DFT results

r²SCAN+rVV10 run on molybdenum nickel phosphide (MoNiP2) (space group #164) finished: ΔHf = -0.6 eV per atom
r²SCAN run on NaAgSiF6 (space group Immm) finished: ΔHf = -2.8 eV per atom